Compound  Space group  Case  Theory  Remark  Result
marcasite FeS2  -  (010) face, 13.5 Å thick layer  GGA-PBE  doubtful  mean distance to the nearest neighbour 2.199 Å; distance between the film's outermost nuclei 12.19 Å; shortest distance between two atoms 2.114 Å
Al2 Ga3 In1 Sb6  P31m  (10-10) face, 6.6 Å thick layer  GGA-PBEsol  -  electron affinity 4.51 eV
Cd3 S2 Se1  Cm  Te_Se (site 1 of 2), 1-in-6 replacement  GGA-PBEsol  -  substitution energy 0.57 eV
Al4 In1 P5  Cm  neutral v_Al (site 2 of 4), calculated in a cell of 30 atoms  GGA-PBE  -  mean outward shift of the defect site's first shell of neighbours -0.007 Å; largest shift of a host atom 0.107 Å
In4TeSeS2  P3m1  neutral Te vacancy, 32-atom cell, from the pure elements  PBE+D3(BJ)  -  formation energy 1.26 eV
SnHfO4  Cmmm  neutral Hf-on-Sn antisite, 24-atom cell  HSE06@PBE  -  calculated widest gap near the Fermi level 4.387 eV; calculated gap between filled and empty levels 4.387 eV
wurtzite SiC  -  (10-10) face, H-terminated 8.0 Å slab  HSE06@PBE  -  electron affinity 1.62 eV
Ge1 Pt2 Si1  -  (100)-oriented slab, approximately 7 Å in thickness, {110}-oriented in the parent tetragonal frame, tantalum in place of the outermost germanium  GGA-PBE  -  density of states within about 0.2 eV of the Fermi level 0.451 states/eV per atom
As1 Ta1  I41md  (100) face, 8.7 Å thick layer  GGA-PBE  -  surface energy 2.26 J/m²
Ag3 Au1 S2  R32  (0001) face, 11.0 Å thick layer  LDA  -  surface energy 0.94 J/m²
Cr1 Na1 O2  C2/m  neutral Cr_Na, calculated in a cell of 32 atoms  GGA-PBEsol  doubtful: the moment doesn't fit the electron count, so bands are partly filled on this k-mesh  net spin moment of the cell 4.894 μB; largest spin moment on one atom 3.317 μB
rock-salt AgBr  Fm-3m  (001) face, 11.7 Å thick layer  PBE+D3(BJ)  -  surface energy 0.33 J/m²